crystal & symmetry & case & method & remark & result \\
\hline
PtSeTe & P3m1 & - & DFT (PBE) & doubtful & average DOS within approximately ±0.4 eV of the Fermi level 0.321 states/eV per atom \\
PdGa₅ & I4/mcm & - & DFT (PBEsol) & doubtful & average DOS within approximately ±0.4 eV of the Fermi level 0.244 states/eV per atom \\
GeP & - & As substituting for Ge (site 3 of 3) in a sheet, 1 in 18 & DFT (PBEsol) & - & total magnetic moment per cell 0.998 μB; largest single-site spin moment (m_max) 0.065 μB \\
Ti3VSi2Ge2 & Pmmm & Sn substituting for Ge, 1 in 8 & r2SCAN meta-GGA & - & lattice parameter a 3.596 Å; b 4.455 Å; unit-cell parameter c 7.514 Å; average nearest-neighbor distance at the 12-coordinate dopant site 2.844 Å; relative change in mean atomic volume 1.560 % \\
ordered MoS₀.₂₅Se₁.₇₅ & P3m1 & Te substitutional on Se (Te_Se) (site 4 of 7), 1 in 21 & PBE+D3(BJ) & - & lattice parameter a 3.269 Å; unit-cell parameter c 25.41 Å; average nearest-neighbor distance at the 3-coordinate dopant site 2.697 Å; relative change in mean atomic volume 0.987 % \\
Ta₂WN₃ & R32 & - & DFT (PBEsol) & - & mean atomic volume 10.5 A^3/atom \\
ZnNi2O4 & I41/a & - & r2SCAN meta-GGA & - & average DOS within approximately ±0.4 eV of the Fermi level 0.436 states/eV per atom; spin polarization P close to the Fermi level 99.97 %; largest single-site spin moment (m_max) 0.946 μB \\
Li8Se3SO16 & P1 & - & r2SCAN+rVV10 & doubtful: it includes the strain energy of another functional's geometry & enthalpy of formation -1.75 eV per atom \\